gaseous Hf(OMe)4(py)⁻, doublet, anion of: tetramethoxo(pyridine)hafnium by ωB97X-D3(BJ) => stockholder spin population of the pyridine ligand 0.95